Simulation summary

DFT-LDA run on orthorhombic germanium selenide, Bi_Se center, 1 of 16 replaced (remark: doubtful: it includes the strain energy of another functional's geometry) finished: energy of substitution = 1.55 eV
r2SCAN meta-GGA run on orthorhombic zinc silicon nitride in Pna21, No. 33, In_Zn center, 1 of 8 replaced finished: energy of substitution = 3.16 eV
r²SCAN+D3(BJ)-ATM run on yttrium molybdenum oxide (Y6MoO12) in R-3, No. 148, S_O center (next to 4 Y), 1 of 36 replaced (remark: doubtful: it includes the strain energy of another functional's geometry) finished: energy of substitution = 4.62 eV
PET-OMat-S+D3(BJ) (machine-learned potential) run on stannite copper cadmium tin selenide, Ru_Cu center, 1 of 8 replaced finished: energy of substitution = 1.87 eV